First-principles data

[revTPSS] Ca2AuBi [Fm-3m], -0.75% biaxial strain in the (001) plane: strain energy per atom = 1.095 meV/atom, average of the two in-plane principal stresses (tension taken as positive) = -0.796 GPa
[GFN1-xTB (tight binding)] SnGe₃Si₆ [Imm2, orthorhombic], (100) in-plane biaxial strain of +1.5%: strain energy per atom = 4.778 meV/atom, average of the two in-plane principal stresses (tension taken as positive) = 2.136 GPa